Simulation summary

Calculations on Sc_Y (12-fold site) in Y3RuI3 [P2_1/m] (1 out of 12) with HSE06 yield a calculated E_gap (HOMO-LUMO) of 0.199 eV.

With PBEsol, we obtain for Ca_Ba in BaIrGe [P2_13] (1 out of 8) a substitution energy E_sub of 0.1 eV.

With LDA, we obtain for Y2SeSTe [Imm2] an elastic Debye temperature θD of 248.5 K.

Calculations on Lu3Au5 [P-62m] with r²SCAN yield an elastic Debye temperature θD of 197.9 K.

Calculations on Al_Ni in Nb2PtNi [P4/mmm] (1 out of 8) with r²SCAN yield a substitution energy E_sub of -0.6 eV.

With HSE06+D3(BJ), we obtain for Br_i⁰ in ReCl2Br2 [Immm] (30-site supercell) a calculated widest gap in the density of states around EF of 1.249 eV, a calculated E_gap (HOMO-LUMO) of 1.249 eV, a net magnetic moment of the simulation cell (spin only) of 1 μB and a largest single-site spin moment (m_max) of 1.367 μB.

With r²SCAN, we obtain for the (110) surface of La3Ag2Zn [P4/mmm] (7.9 Å film) a workfunction of 3.0 eV.

Calculations on Cu2CdSiSSe3 (010) [Cm] (film 8.0 angstroms in thickness) with r²SCAN yield an electron affinity of 4.1 eV.

With PBEsol+DMFT, we obtain for Hf_V in MgCu2V2O8 [C2/m] (1 out of 4) (remark: not the ground state) a largest screened d-shell local moment in the paramagnetic phase of 0.757 μB and a largest instantaneous d-electron local moment of 1.437 μB.

Calculations on Pb_In in CaInCl3 [Cmcm] (1 out of 6) with HSE06 yield a calculated widest gap in the density of states around EF of 2.142 eV, a calculated E_gap (HOMO-LUMO) of 1.286 eV, a net magnetic moment of the simulation cell (spin only) of 1 μB and a largest single-site spin moment (m_max) of 0.351 μB.

Calculations on a sheet of WMo2S4Te2 [Cm] (1 layer thick) with r2SCAN+D3(BJ) yield a formation energy from the elements of -0.7 eV/atom.

With MACE-MPA-0 (machine-learned potential), we obtain for a neutral Cu vacancy (16-fold site) in ScCu5 [F-43m] (48-atom cell, Cu-rich) (remark: doubtful: a label or description may not fit the structure that was computed) a defect formation enthalpy ΔHf of 1.4 eV.

Calculations on V_Mg⁰ (next to 1 In and 11 Mg) in Mg8In [I4/mmm] (27-site supercell) with PBEsol yield a D(E) averaged from about 0.4 eV below to about 0.4 eV above EF of 0.433 states/eV per atom.

With OFR2, we obtain for BaSrScTiO6 [F-43m] a formation energy from the elements of -3.1 eV/atom.

With PBEsol, we obtain for Ta2VC2 (11-20) [R-3m] (film 9.2 angstroms in thickness) a workfunction of 3.7 eV.

Calculations on the (110) surface of ZrCu2Ga [Fm-3m] (4.3 Å film) with r²SCAN yield a surface formation energy of 1.6 J m⁻².

Calculations on TaWCN (11-20) [P-6m2] (film 4.4 angstroms in thickness) with r²SCAN yield a surface formation energy of 3.4 J m⁻².

Calculations on Mg5Rh6Si [Cmmm] with PBEsol yield a formation energy from the elements of -0.6 eV/atom.

With r2SCAN+rVV10, we obtain for Ni_Zn (next to 1 Al, 8 Au and 5 Zn) in Au5Zn4Al [P4/mmm] (1 out of 16) a D(E) averaged from about 0.4 eV below to about 0.4 eV above EF of 0.239 states/eV per atom.

With HSE06, we obtain for Hf4RhCu (110) [P4/mmm] (film 9.0 angstroms in thickness) a D(E) averaged from about 0.2 eV below to about 0.2 eV above EF of 0.518 states/eV per atom.

Calculations on the (100) surface of Pt3Si [Pnma] (11.0 Å film) with HSE06 yield a workfunction of 5.0 eV.

Calculations on FeCo4Ni8 (100) [C2/m] (film 11.6 angstroms in thickness) with PBEsol yield a ⟨dNN⟩ of 2.393 Å, a film thickness measured between the outermost atomic centers of 11.05 Å and a shortest nearest-neighbor distance of 2.337 Å.

With PET-OMat-S (machine-learned potential), we obtain for ScAsS [P4/nmm] a bulk modulus B0 of 89 GPa.

With LDA, we obtain for Se_Ga⁰ (site 1 of 4) in Ga4Al4Se7S [P3m1] (48-site supercell) (remark: doubtful: the moment doesn't fit the electron count, so bands are partly filled on this k-mesh) a net magnetic moment of the simulation cell (spin only) of 0.858 μB and a largest single-site spin moment (m_max) of 0.321 μB.

With PBEsol, we obtain for S_N (site 3 of 7) in Y2Sc3In2N7 [R3m] (1 out of 21) (remark: doubtful: it relaxed to a cell whose proportions differ from the given one's by over 8%) a substitution energy E_sub of 0.3 eV.

Calculations on MnPt7Si2 [I4/mmm] with PET-OMat-S (machine-learned potential) (remark: not the ground state) yield a formation energy from the elements of -0.6 eV/atom.

With r²SCAN, we obtain for a neutral Ni-on-Co antisite (next to 4 Co, 4 Mn and 4 Ni) in Mn2Co3Ni3 [P4mm] (32-atom cell, from the pure elements) a defect formation enthalpy ΔHf of -0.3 eV.

Calculations on RhGa4 (110) [P-42_1c] (film 10.5 angstroms in thickness) with HSE06 yield a D(E) averaged from about 0.2 eV below to about 0.2 eV above EF of 0.227 states/eV per atom.

Calculations on O_i⁰ in Pd5CuAl6 [P2/m] (relative to the pure elements, supercell of 24 atoms) with r²SCAN (remark: doubtful: it includes the strain energy of another functional's geometry) yield a defect formation enthalpy ΔHf of -1.5 eV.

With r2SCAN+SOC, we obtain for a neutral Os interstitial in YOs2Si2 [I4/mmm] (25-atom cell, from the pure elements) (remark: doubtful: it includes the strain energy of another functional's geometry) a defect formation enthalpy ΔHf of 4.1 eV.

Calculations on Ca substituting for V in spinel MgV2O4 [Fd-3m] (25% Ca) with SCAN (remark: not the ground state; doubtful: the cells may differ in a second way, such as a distortion that only some of them made, so their differences needn't come from the stated change) yield a D(E) averaged from about 0.4 eV below to about 0.4 eV above EF of 0.327 states/eV per atom.

Calculations on La_Ca in Ba2CaMg3 [P4/mmm] (1 out of 4) with r2SCAN+SOC yield a D(E) averaged from about 0.4 eV below to about 0.4 eV above EF of 0.902 states/eV per atom.